Computed values

LiMg4CoF12 (space group P21) by hybrid DFT (HSE06) => theoretical energy gap 4.38 eV
ScVO3 (space group Pnma) by hybrid DFT (HSE06) => theoretical energy gap 2.71 eV
K2N4Zn (space group Pbam, orthorhombic) by r²SCAN+rVV10 => theoretical energy gap 1.46 eV
cubic CdO2 by r²SCANh => theoretical energy gap 2.84 eV
CdHgLi4S8Sn2 (space group P1, triclinic) by hybrid DFT (HSE06) => theoretical energy gap 2.99 eV
AsBiO3 (space group I4_1md, tetragonal) by hybrid DFT (HSE06) => theoretical energy gap 3.69 eV
HN2O2PRa2 (space group Pnma, orthorhombic) by r²SCAN+rVV10 => theoretical energy gap 3.64 eV
lanthanum copper phosphide La3Cu3P4 (space group R-3m, rhombohedral) by hybrid DFT (HSE06) => theoretical energy gap 0.00 eV
PrPaO4 (space group C2/m) by hybrid DFT (HSE06) (remark: 4f levels left out) => theoretical energy gap 4.65 eV
thallium gadolinium tungsten oxide TlGdW2O8 (space group I-4, tetragonal) by DFT (r2SCAN) => theoretical energy gap 2.14 eV
Hg3Cd4O6(OH)Cl (space group P2/m) by G0W0 with spin-orbit coupling => theoretical energy gap 2.44 eV
GeSi8 (space group F-43m, cubic), start: r²SCAN by GW (G0W0 from r²SCAN) => theoretical energy gap 1.30 eV
Na2CaAl2SiO4(PO4)2 (space group Cc) by hybrid DFT (HSE06) => theoretical energy gap 6.77 eV
Al5Cd6Cu6GeS18 (space group Pm, monoclinic) by r²SCANh => theoretical energy gap 0.76 eV
Ba2TaP3 (space group Pnma) by DFT (r2SCAN) => theoretical energy gap 0.76 eV
RhZnAl2 intermetallic (space group P6_3mc, hexagonal) by DFT (r2SCAN) => theoretical energy gap 0.00 eV